First-principles data

An Al atom (bonded to 3 O at 1.74 to 1.80 Å and 1 N at 1.80 Å; bonded to the added N; 0.4 Å into the amorphous Al2O3 from the interface) at an O vacancy with added N (charge -1; 0.1 Å into the amorphous In3GaZn2O8 from the interface) in a stack of amorphous Al2O3 on an amorphous In3GaZn2O8 substrate was studied in r2SCAN ΔSCF on HSE06 geometries (remark: atoms' shifts narrowly missed their lab check; one small model of the interface; the frozen core made Al's shifts 12% off in test molecules), where its core-level Al 2p binding-energy shift (relative to the same atom without the defect) equals -0.71 eV.